Simulation summary

formula; symmetry; method; specific surface energy [J/m^2]
(112̄)-oriented Na₃Ba₄AgTe₃SeF₄ surface; Cm, No. 8; r2SCAN+rVV10; 0.58